Computed values

According to r2SCAN + Boltzmann transport with a constant mean free path, La5B2N6 [C2/m] (r2SCAN structure, axes b < c < a) (remark: this method missed its lab check; so anisotropic that a polycrystal's value can lie far from the mean) has an apparent carrier density from the size of the mean Hall coefficient at 295 K of 0.271 ×10²² cm⁻³ and a Hall mobility at 295 K per nm of mean free path of 3.48 cm²/(V s).
At the r2SCAN on r2SCAN+rVV10 geometries level, one Ar atom in amorphous Si-O-C network in which 9% of the atoms are C and none are H (model stoichiometry Si42C10O64) (most stable location in one simulation box, center-to-nearest-atom distance in undisturbed glass: 3.38 Å, shortest contact: Ar···O 3.39 Å) (remark: not checked against measurements; the glass is a bond-switching model) shows a solution energy (from the free gas, negative if bound) of -0.08 eV.
According to r2SCAN meta-GGA, amorphous As2Se3 with one added Ag atom (Fermi level at the middle of the band gap) (remark: this method missed its lab check; a learned potential made the glass; no lower charge was tried; the guest binds to a flaw of the glass in some cells) has a most stable charge state of -1 e.
According to r2SCAN+rVV10, wurtzite AlN doped with 8.33% Sc on the cation sites ((0001)-oriented film at +3% biaxial strain, single Al44Sc4N48 special quasirandom structure) has a density of 3.195 g/cm³, an effective polar phonon frequency (perpendicular to c) of 614 cm-1 and an effective polar phonon frequency (along c) of 544 cm-1.
At the r2SCAN with a full core hole level, an O atom (neighbours In at 2.07 Å (which has 5 O), In at 2.07 Å (5 O), In at 2.08 Å (6 O)) in amorphous 3:1:1 indium-gallium-zinc oxide (no defects, quench #2, broadening = 1 eV, energy calibrated to expt. ZnO peak) (remark: not checked against measurements; a learned potential made the glass) shows a peak cross-section of the O K-edge absorption (1st of 2 peaks) of 1.16 Mb and a peak cross-section of the O K-edge absorption (2nd of 2 peaks) of 0.68 Mb.
At the ωB97M-V//ωB97X-D3(BJ) level, the gas-phase ion-pair formation e⁻ + CuH(hfac) → Cu(hfac)⁺ + H⁻ + e⁻ (hfac: hexafluoroacetylacetonato) (remark: not checked against measurements) shows a thermochemical threshold energy at 0 K of 9.87 eV.
According to RPBE on rescaled rev-vdW-DF2 geometries, I in place of one Si atom 3.1 Å below the Ni-terminated δ-Ni2Si(100) surface (axes b < a < c) (remark: the same calculation in rev-vdW-DF2 missed its lab check on pure metals; metastable, as a structure with a displaced host atom lies lower; reference state: a host atom moved far off its site) has a segregation energy (from the like site 3.5 Å deep, negative if this site is favored) of 0.41 eV.
According to B2GP-PLYP-D3(BJ)//ωB97X-D3(BJ), gaseous IrHCl3 (name: trichlorohydridoiridium) (remark: not checked against measurements) has a vertical ionization energy of 9.32 eV, an adiabatic ionization energy of 8.98 eV, a vertical electron affinity of 3.06 eV, an adiabatic electron affinity of 3.41 eV and an anion vertical detachment energy of 3.65 eV.